r2SCAN+rVV10 on rescaled r2SCAN geometries gives B trapped at a vacancy of N in Ta4N5 (I4/m) (the lowest of the inequivalent N sites, B next to 5 Ta, including the vacancy's formation, B taken from B2H6 with release of H2, removed N referred to the pure element) (remark: not checked against measurements) a solution energy (without zero-point energy) of 2.17 eV and a solution energy (with zero-point energy from r2SCAN) of 1.86 eV.
HSE06 on r2SCAN geometries gives an interstitial Pt impurity in hydrogenated silicon nitride dielectric (amorphous SiN:H, [H] = 20 at.%) (charge +1, Fermi level at the gap centre, ⟨lowest-energy site⟩ averaged over the simulation cells) (remark: not checked against measurements; the glass is a bond-switching model; the glass settled further in some cells; an electronic state is unsure) a solution energy (against a free Pt atom) of -2.87 eV.
r²SCAN predicts that the V_Si–S complex in moly disilicide (I4/mmm, #139) (S coordination: 5 Mo + 9 Si, vacancy E_f included, S ref.: H₂S with H₂ evolved, Si ref.: pure element) (remark: not checked against measurements; vacancy energies converge slowly with the cell's size in this crystal) has a solution energy (without zero-point energy) of 1.83 eV and a solution energy (with zero-point energy) of 1.75 eV.
r²SCAN predicts that Ag on B's site in HfB2 (P6/mmm) (rich limits set by the pure elements or spontaneous vacancies, ignoring other compounds) (remark: not checked against measurements; may not be converged with the cell's size) has a solution energy (Hf-rich, Ag from bulk Ag) of 4.43 eV and a solution energy (B-rich, Ag from bulk Ag) of 6.03 eV.
optB86b-vdW on r2SCAN geometries gives Au(Ru) in Ru₂Al₃ (I4/mmm, #139) (remark: not checked against measurements) a solution energy (against bulk Au and bulk Ru) of 0.62 eV.
RPBE on r2SCAN geometries gives Mn(N) in tantalum(III) nitride (P-62m, #189) (chemical potentials bounded by the elemental phases or spontaneous vacancy formation, competing compounds not considered) (remark: not checked against measurements; may not be converged with the cell's size) a solution energy (Ta-rich, Mn from bulk Mn) of 4.15 eV and a solution energy (N-rich, Mn from bulk Mn) of 6.11 eV.
RPBE on r2SCAN geometries gives Os(Mo) in molybdenum mononitride (Pnma, #62) (remark: not checked against measurements; the perfect host can distort, which makes this less sure) a solution energy (against bulk Os and bulk Mo) of 2.54 eV.
PBEsol on r2SCAN geometries predicts that Re on Ta's site in Ta2C (P-3m1) (remark: not checked against measurements) has a solution energy (against bulk Re and bulk Ta) of 1.10 eV.
PBEsol on r2SCAN geometries predicts that interstitial Ag in amorphous ZrB₂ (relaxation started from the biggest holes in the network, averaged over sites) (remark: not checked against measurements; a learned potential made the glass) has a solution energy (against bulk Ag) of 1.03 eV.
optB86b-vdW on r2SCAN geometries predicts that interstitial Ti in ZrC (Fm-3m) (remark: not checked against measurements) has a solution energy (against bulk Ti) of 6.15 eV.
r²SCAN gives a vanadium substitutional on Al in Mo₃Al (Pm-3n, #223) (remark: not checked against measurements) a solution energy (against bulk V and bulk Al) of 1.22 eV.
PBEsol on r2SCAN geometries gives Pd(N) in zirconium(III) nitride (Fm-3m, #225) (chemical potentials bounded by the elemental phases or spontaneous vacancy formation, competing compounds not considered) (remark: not checked against measurements) a solution energy (Zr-rich, Pd from bulk Pd) of 2.67 eV and a solution energy (N-rich, Pd from bulk Pd) of 5.64 eV.
RPBE on r2SCAN geometries gives Ir on Al's site in PtAl2 (Fm-3m) (remark: not checked against measurements) a solution energy (against bulk Ir and bulk Al) of 1.61 eV.
r²SCAN predicts that interstitial Li in amorphous Ru₈₀P₂₀ (relaxation started from the biggest holes in the network, averaged over sites) (remark: not checked against measurements; a learned potential made the glass) has a solution energy (against bulk Li) of -0.08 eV and a solution energy at the easiest hop's saddle (against bulk Li) of 1.16 eV.
r2SCAN+rVV10 on rescaled r2SCAN geometries gives the V_Nb–F complex in Nb₄N₃ (I4/mmm, #139) (energetically most favorable Nb site, F adjacent to 5 Nb and 12 N, including the cost of creating the vacancy, relative to gas-phase F₂ and elemental Nb) (remark: not checked against measurements) a solution energy (without zero-point energy) of -1.44 eV and a solution energy (with zero-point energy from r2SCAN) of -1.44 eV.
optB86b-vdW on r2SCAN geometries gives interstitial Nb in Ta5N6 (P63/mcm) (remark: not checked against measurements) a solution energy (against bulk Nb) of 1.16 eV.